r²SCAN+rVV10 gives Rb₃Tb₂TmTe₆ (C2/m) a nearest neighbours (Tm–Te) of 3.06 Å, a nearest neighbours (Tb–Te) of 3.10 Å and a nearest neighbours (Rb–Te) of 3.60 Å.
r²SCAN+rVV10 predicts that BiSbCl₆ (P1) has a nearest neighbours (Sb–Cl) of 2.37 Å and a nearest neighbours (Bi–Cl) of 2.54 Å.
r²SCAN+rVV10 predicts that Rb₃CeBi₂Se₆ (C2/m) has a nearest neighbours (Bi–Se) of 2.97 Å, a nearest neighbours (Ce–Se) of 3.00 Å and a nearest neighbours (Rb–Se) of 3.40 Å.
r2SCAN gives V₆IrSn (Pm-3) a nearest neighbours (V–V) of 2.31 Å, a nearest neighbours (V–Ir) of 2.68 Å and a nearest neighbours (V–Sn) of 2.73 Å.
r²SCAN+rVV10 predicts that CrHfSe₄ (C2/m) has a nearest neighbours (Cr–Se) of 2.53 Å and a nearest neighbours (Hf–Se) of 2.63 Å.
r²SCAN+rVV10 gives Cs2PbNb6Br18 (R-3) a nearest neighbours (Nb–Br) of 2.60 Å, a nearest neighbours (Pb–Br) of 3.01 Å and a nearest neighbours (Cs–Br) of 3.60 Å.
r²SCAN+rVV10 gives K₄Tb₃ErS₈ (R-3m) a nearest neighbours (Er–S) of 2.74 Å, a nearest neighbours (Tb–S) of 2.76 Å and a nearest neighbours (K–S) of 3.16 Å.
r²SCAN+rVV10 predicts that K₃Tb₂BiTe₆ (C2/m) has a nearest neighbours (Tb–Te) of 3.11 Å, a nearest neighbours (Bi–Te) of 3.14 Å and a nearest neighbours (K–Te) of 3.47 Å.
r2SCAN gives Na₂MnTiSe₄ (P2/m) a nearest neighbours (Ti–Se) of 2.60 Å, a nearest neighbours (Mn–Se) of 2.63 Å and a nearest neighbours (Na–Se) of 2.91 Å.
r²SCAN+U gives Zn2NiMn3O8 (C2/m) a nearest neighbours (Mn–O) of 1.90 Å, a nearest neighbours (Zn–O) of 1.94 Å and a nearest neighbours (Ni–O) of 2.04 Å.
r2SCAN gives CeAl₂Ge₂ (P-3m1) a nearest neighbours (Al–Ge) of 2.55 Å and a nearest neighbours (Ce–Ge) of 3.10 Å.
r2SCAN predicts that Nb₂NiRh (P4/mmm) has a nearest neighbours (Nb–Ni) of 2.75 Å and a nearest neighbours (Nb–Rh) of 2.75 Å.